## Co₂NiAl in P4/mmm, No. 123
PBEsol+SOC results
remark: doubtful: it includes the strain energy of another functional's geometry
alloy formation enthalpy from the Pm3̄m parent compounds Ni₃Al and Co₃Al: 3.768 meV atom⁻¹